Calculated properties

Calculations on an ordered monolayer of the thiol C12H26S (R-SH → RS* + ½ H2, R = dodecyl) on bare TiN(100) (3.2 molecules per nm², 2 per cell) with BEEF-vdW on rev-vdW-DF2 geometries (remark: not checked against measurements) yield a per-molecule reaction energy ΔEr (from the uncoated surface and gaseous reactant, ΔEr < 0 favorable) of -1.61 eV and a work function of the bare surface of 3.14 eV.
With BEEF-vdW on rev-vdW-DF2 geometries, we obtain for an ordered monolayer of the amine C18H39N (R-NH2 → RNH2*, R = octadecyl) on clean copper (100) surface (molecular coverage 5.26 nm⁻², 2 per periodic cell) (remark: not checked against measurements; not every molecule is bonded to the surface) a per-molecule reaction energy ΔEr (from the uncoated surface and gaseous reactant, ΔEr < 0 favorable) of -1.48 eV.
With optB88-vdW on rev-vdW-DF2 geometries, we obtain for an ordered monolayer of the thiol C8H18S (R-SH → RS* + ½ H2, R = octyl) on bare Pt(111) (4.28 molecules per nm², 2 per cell) (remark: not checked against measurements) a per-molecule reaction energy ΔEr (from the uncoated surface and gaseous reactant, ΔEr < 0 favorable) of -2.30 eV.
Calculations on an ordered monolayer of the silanetriol C12H25F3O3Si (O-H* + R-Si(OH)3 → O-Si(OH)2R* + H2O, R = 12,12,12-trifluorododecyl) on hydroxylated α-Al2O3(0001), with 15.3 bridging OH per nm² (3.41 molecules per nm², 2 per cell) with r2SCAN+rVV10 on rev-vdW-DF2 geometries (remark: not checked against measurements; the silanes aren't cross-linked) yield a per-molecule reaction energy ΔEr (from the uncoated surface and gaseous reactant, ΔEr < 0 favorable) of -1.45 eV.
Calculations on an ordered monolayer of the thiol C12H26S (R-SH → RS* + H*, R = dodecyl, H* on a surface anion) on bare rutile SnO2(110) (molecular coverage 4.66 nm⁻², 2 per periodic cell) with r2SCAN+rVV10 on rev-vdW-DF2 geometries (remark: not checked against measurements; sensitive to the slab's thickness; the slab's gap closes, so charge may pass between its sides) yield a per-molecule reaction energy ΔEr (from the uncoated surface and gaseous reactant, ΔEr < 0 favorable) of -2.33 eV.
With BEEF-vdW on rev-vdW-DF2 geometries, we obtain for an ordered monolayer of the thiol C2H6S (R-SH → RS* + ½ H2, R = ethyl) on clean ruthenium (0001) surface (molecular coverage 5.29 nm⁻², 1 per periodic cell) (remark: not checked against measurements) a per-molecule reaction energy ΔEr (from the uncoated surface and gaseous reactant, ΔEr < 0 favorable) of -1.81 eV and a work function of the bare surface of 5.23 eV.
With r2SCAN+rVV10 on rev-vdW-DF2 geometries, we obtain for an ordered monolayer of the aminosilane C6H17NSi (O-H* + R-SiMe2(NMe2) → O-SiMe2R* + HNMe2, R = ethyl) on α-cristobalite SiO₂(101) (4.9 single silanols/nm²) (molecular coverage 2.45 nm⁻², 2 per periodic cell) (remark: not checked against measurements) a per-molecule reaction energy ΔEr (from the uncoated surface and gaseous reactant, ΔEr < 0 favorable) of -1.06 eV.
Calculations on an ordered monolayer of the sulfonic acid C4H10O3S (R-SO3H → RSO3* + H*, R = butyl, H* on a surface anion) on pristine m-HfO₂(1̄11) (molecular coverage 2.29 nm⁻², 1 per periodic cell) with optB88-vdW on rev-vdW-DF2 geometries (remark: not checked against measurements) yield a per-molecule reaction energy ΔEr (from the uncoated surface and gaseous reactant, ΔEr < 0 favorable) of -3.65 eV.
With r2SCAN+rVV10 on rev-vdW-DF2 geometries, we obtain for an ordered monolayer of the phosphonic acid C12H11O3P (R-PO(OH)2 → RPO3H* + ½ H2, R = biphenyl-4-yl) on clean molybdenum (110) surface (molecular coverage 4.77 nm⁻², 2 per periodic cell) (remark: not checked against measurements) a per-molecule reaction energy ΔEr (from the uncoated surface and gaseous reactant, ΔEr < 0 favorable) of -3.85 eV and a work function of the bare surface of 4.76 eV.
Calculations on an ordered monolayer of the thiol C11H24OS (R-SH → RS* + H*, R = 11-hydroxyundecyl, H* on a surface anion) on pristine m-WO₃(001) (molecular coverage 1.84 nm⁻², 1 per periodic cell) with rev-vdW-DF2 (remark: not checked against measurements; protons moved, so the layer isn't quite the equation's product) yield a per-molecule reaction energy ΔEr (from the uncoated surface and gaseous reactant, ΔEr < 0 favorable) of -1.72 eV and an areal reaction energy ΔE/A (uncoated surface and gas as reference, ΔE < 0 favorable) of -3.2 eV/nm².
Calculations on an ordered monolayer of the thiol C18H38S (R-SH → RS* + H*, R = octadecyl, H* on a surface anion) on bare wurtzite ZnO(10-10) (molecular coverage 4.47 nm⁻², 3 per periodic cell) with r2SCAN+rVV10 on rev-vdW-DF2 geometries (remark: not checked against measurements) yield a per-molecule reaction energy ΔEr (from the uncoated surface and gaseous reactant, ΔEr < 0 favorable) of -3.35 eV.
Calculations on an ordered monolayer of the thiol C12H23F3S (R-SH → RS* + ½ H2, R = 12,12,12-trifluorododecyl) on bare Co(0001) (4.76 molecules per nm², 1 per cell) with optB88-vdW on rev-vdW-DF2 geometries (remark: not checked against measurements) yield a per-molecule reaction energy ΔEr (from the uncoated surface and gaseous reactant, ΔEr < 0 favorable) of -3.05 eV.
Calculations on an ordered monolayer of the carboxylic acid C5H10O2 (R-COOH → RCOO* + H*, R = butyl, H* on a surface anion) on clean (101) facet of anatase-phase TiO₂ (molecular coverage 3.45 nm⁻², 2 per periodic cell) with optB88-vdW on rev-vdW-DF2 geometries (remark: not checked against measurements) yield a per-molecule reaction energy ΔEr (from the uncoated surface and gaseous reactant, ΔEr < 0 favorable) of -1.81 eV.
Calculations on an ordered monolayer of the thiol C4H10S (R-SH → RS* + ½ H2, R = butyl) on clean rhodium (111) surface (molecular coverage 4.6 nm⁻², 2 per periodic cell) with optB88-vdW on rev-vdW-DF2 geometries (remark: not checked against measurements) yield a per-molecule reaction energy ΔEr (from the uncoated surface and gaseous reactant, ΔEr < 0 favorable) of -2.27 eV.
Calculations on an ordered monolayer of the sulfonic acid C4H10O3S (R-SO3H → RSO3* + H*, R = butyl, H* on a surface anion) on bare (111) surface of Cu₂O (molecular coverage 4.84 nm⁻², 3 per periodic cell) with r2SCAN+rVV10 on rev-vdW-DF2 geometries (remark: not checked against measurements; a non-stoichiometric surface may be more stable; not every molecule is bonded to the surface; protons moved, so the layer isn't quite the equation's product; includes a rearrangement of the surface) yield a per-molecule reaction energy ΔEr (from the uncoated surface and gaseous reactant, ΔEr < 0 favorable) of -2.04 eV.
Calculations on an ordered monolayer of the alkyne C14H26 (Si-H* + R-C≡CH → Si-CH=CHR*, R = dodecyl) on Si(111):H (1 H per topmost Si) (molecular coverage 3.13 nm⁻², 2 per periodic cell) with r2SCAN+rVV10 on rev-vdW-DF2 geometries (remark: not checked against measurements) yield a per-molecule reaction energy ΔEr (from the uncoated surface and gaseous reactant, ΔEr < 0 favorable) of -2.95 eV.
With optB88-vdW on rev-vdW-DF2 geometries, we obtain for an ordered monolayer of the alkyne C10H18 (R-C≡CH → RCC* + ½ H2, R = octyl) on clean gold (111) surface (molecular coverage 5.49 nm⁻², 2 per periodic cell) (remark: not checked against measurements; without the herringbone reconstruction) a per-molecule reaction energy ΔEr (from the uncoated surface and gaseous reactant, ΔEr < 0 favorable) of -0.60 eV.
With optB88-vdW on rev-vdW-DF2 geometries, we obtain for an ordered monolayer of the phosphonic acid C11H25O3P (R-PO(OH)2 → RPO3H* + H*, R = undecyl, H* on a surface anion) on bare monoclinic ZrO2(-111) (4.51 molecules per nm², 2 per cell) (remark: not checked against measurements; a proton has passed between the heads, so the equation gives their average form) a per-molecule reaction energy ΔEr (from the uncoated surface and gaseous reactant, ΔEr < 0 favorable) of -3.82 eV.
With r2SCAN+rVV10 on rev-vdW-DF2 geometries, we obtain for an ordered monolayer of the phosphonic acid C18H39O3P (R-PO(OH)2 → RPO3H* + ½ H2, R = octadecyl) on clean tantalum (110) surface (molecular coverage 4.35 nm⁻², 1 per periodic cell) (remark: not checked against measurements) a per-molecule reaction energy ΔEr (from the uncoated surface and gaseous reactant, ΔEr < 0 favorable) of -4.68 eV and a work function of the bare surface of 5.01 eV.